Simulation summary

compound, symmetry, theory, remark, highest zone-center phonon [cm⁻¹]
ZrPdAuSn, F-43m, GGA-PBEsol, without LO-TO splitting, 142